{"formula": "gas-phase dissociation SiEt2Cl2⁺ → SiEtCl2⁺ + C2H5", "xc": "ωB97M-V//ωB97X-D3(BJ)", "remark": "not checked against measurements", "ΔE of dissociation at 0 K [eV]": 1.34}
{"formula": "the reaction acac* + O* → CH3C(O)CC(CH3)O* + OH* on Ir(211)", "case": "acac: acetylacetonate", "xc": "optB88-vdW//rev-vdW-DF2", "remark": "the same calculation in rev-vdW-DF2 missed its lab check; a much lower path may exist", "reaction barrier referenced to the separately adsorbed reactants [eV]": 1.88}
{"formula": "titanium diboride (TiB₂)", "sg": "P6/mmm", "case": "Cu diffusion by exchange with a vacancy, Ti-site species + V_Ti pair, chemical-potential range cut off by elemental precipitation or spontaneous vacancies, stability against other compounds not imposed", "xc": "PBEsol on r2SCAN geometries", "remark": "the same calculation in r2SCAN missed its lab check; may not be converged with the cell's size; an upper bound; diffusion in real samples may be far faster", "activation energy of diffusion with equilibrium vacancies, Ti-rich [eV]": 10.59, "activation energy of diffusion with equilibrium vacancies, B-rich [eV]": 7.20}
{"formula": "formation of Ir(CH₂CHCH₂)(SiH₃)₂(CO)₃ from Ir(CH₂CHCH₂)(CO)₃ and Si₂H₆ by gas-phase oxidative addition", "xc": "ωB97X-D3(BJ)", "S(products) − S(reactants) at 298 K and 1 bar [J/(mol K)]": -155.5, "zero-point energy difference (products minus reactants) [kJ/mol]": 8.1}
{"formula": "clean Co(0001)", "case": "C atom (in CH3; bonded to 3 H, and to 3 Co of the surface; one of 2 alike) of reacted Pt(MeCp)Me3 (split into C7H10Pt (on Co) and 2 × CH3 (on Co)), surface coverage 1.19 nm⁻²", "xc": "PBEsol ΔSCF on r2SCAN+rVV10 geometries", "remark": "not checked against measurements; other products may be lower", "C 1s binding energy plus the adsorbate-free surface's work function, minus the 1s binding energy of C bonded to 3 H and Pt in gas-phase Pt(MeCp)Me3 [eV]": -0.54}
{"formula": "a-Ta₂O₅", "case": "reaction Ta-O + H2 → Ta-H + H-O of one molecule with one Ta-O bond, at one typical 1.95 Å bond of the attacked TaO6 unit, leaving O shared by 2 Ta with a bond angle of 145°, transition-state values", "xc": "r2SCAN+rVV10", "remark": "a learned potential made the glass; other bonds change too; reducing the cations instead may be far more favourable; the attacked bond doesn't fully break; a higher saddle may lie on the way; the search may have missed a lower form", "imaginary frequency (rest of the glass fixed) [cm-1]": 370, "d(Ta–O) between the attacked and leaving atoms [angstrom]": 2.16, "distance of the molecule's attacking hydrogen atom from the attacked tantalum atom [angstrom]": 1.91, "attacking hydrogen–transferred hydrogen separation [angstrom]": 3.64, "distance of the transferred hydrogen atom from the leaving oxygen atom [angstrom]": 1.20}
{"formula": "gas-phase dissociative ionization e⁻ + Al(OMe)3 → Al(OMe)2⁺ + OCH3 + 2 e⁻", "xc": "CCSD(T)//ωB97X-D3(BJ)", "remark": "not checked against measurements", "thermochemical reaction threshold ΔE(0 K) [eV]": 11.77}
{"formula": "amorphous HfO₂ film on amorphous InGaZn₄O₇", "case": "O atom (bonded to 2 Zn at 2.02 to 2.04 Å and 2 Hf at 2.11 to 2.20 Å; 0.6 Å into the amorphous InGaZn4O7 from the interface) in a stack", "xc": "r2SCAN ΔSCF on HSE06 geometries", "remark": "atoms' shifts narrowly missed their lab check; one small model of the interface", "O 1s CLS vs. mean BE inside a-InGaZn₄O₇ [eV]": -0.12}
{"formula": "α-cristobalite SiO2(101) with 4.9 single silanols per nm²", "case": "band of the Si-O stretch of OH bonded to Si (mixed with the bend of OH bonded to Si; motion of the slab's own bonds; 3 modes per cell) at the reacting site before the step Hf-O-H* + HfCl4 → Hf-O-HfCl3* + HCl (earlier: HfCl4 binds at O-H and loses Cl as HCl, then H2O replaces the grafted group's Cl with OH, releasing HCl (three times)), 1.6 nm² cell", "xc": "r2SCAN+rVV10", "remark": "such values missed their lab check in r2SCAN+rVV10", "min. harmonic freq. in the band [cm-1]": 911, "highest harmonic frequency in the band [cm-1]": 962}
{"formula": "tetragonal (P42/nmc) phase of Hf₀.₅Zr₀.₅O₂ doped with Al on 6.25% of cation sites, with 1.56% of the O sites vacant for charge compensation", "case": "epitaxial constraint: polar phase (001), biaxial strain 0%, orientation of lowest energy for this phase, 1 SQS, Hf₁₅Zr₁₅Al₂O₆₃", "xc": "r2SCAN+rVV10", "remark": "the tetragonal cell is distorted, and is tetragonal only on average", "effective CN of O": 3.1, "mean interatomic distance from O to its bonded neighbors [angstrom]": 2.104}
{"formula": "H₂O₂-induced oxidation in water of the Si–Ge linkage in a SiH₂F–GeH₃ cluster representing SiGe", "case": "multistep oxidation in 1 M etchant with 3 extra explicit solvent waters", "xc": "ωB97M-V/C-PCM//B3LYP-D4", "remark": "this method missed its lab check; ωB97M-V's barriers for Ge and SiGe are far above those from measured etch rates", "ΔG‡ at 25 °C (maximum rise in G from the reactants or any prior minimum) [kJ/mol]": 90.6, "log10 k (Eyring, per bond, k in s⁻¹, 25 °C, 1 M etchant)": -3.1}
{"formula": "hydroxylated rutile SnO2(110), with 4.7 terminal OH and 4.7 bridging OH per nm², after adsorbing 1.6 HF per nm²", "case": "1.29 nm² surface cell", "xc": "r2SCAN+rVV10", "remark": "sensitive to the slab's thickness", "q_O from Bader analysis before modification, averaged over surface O that will bond to 1 added H [e]": -1.24, "avg. Bader partial charge, surface O carrying 1 added H, after modification [e]": -1.23}